DFT results

## a-InGaZnO<sub>4</sub> (cooling rate 270 K/ps), In atom (with a share of the trapped electrons; neighbours O at 2.12, 2.17, 2.24 and 2.29 Å; nearest metal Zn at 2.60 Å; 1.85 Å from the defect) at an O vacancy (charge 0; the missing O was bonded to 2 In, 1 Ga and 1 Zn; nearest metals Zn at 1.8 Å, In at 1.9 Å, In at 2.7 Å, Ga at 3.3 Å and Ga at 3.5 Å)
LAK on r2SCAN geometries results
remark: such values missed their lab check, which had only other elements; a learned potential made the glass; includes a lasting rearrangement of the glass
¹¹⁵In quadrupolar coupling constant C_Q: -358 MHz
quadrupolar asymmetry: 0.48